Computed values

Formula  Space group  Method  Formation energy [eV per atom]  experiment
HfTiAu  P4/nmm, #129  r²SCAN  -0.38  -
LaZnAl3  I-4m2, #119  r²SCAN  -0.43  -
Pb4Sn2Ta2O13  Imm2, #44  r²SCAN  -2.12  -
BaAg(SO4)2  C2/m, #12  r²SCAN  -1.69  -
K2BiCu3F12  R-3m  r²SCAN  -2.25  -
Y3Ru8B6  Fmmm, #69  r²SCAN  -0.53  -
Sr4Mg3Rh2  C2/m, #12  r²SCAN  -0.23  -
RaReO4  I41/a, #88  r²SCAN  -2.30  -
K4H2S  I41/amd, #141  r2SCAN+rVV10  -0.68  -
RuO2  P21/c  r²SCAN  -1.15  RuO2 (P42/mnm): formation enthalpy = -72.8 kcal/mol (298 K)
Ca3Ag2Ga9  Immm, #71  r²SCAN  -0.43  -
V4Mo3Rh  Pmmm  r²SCAN  -0.22  -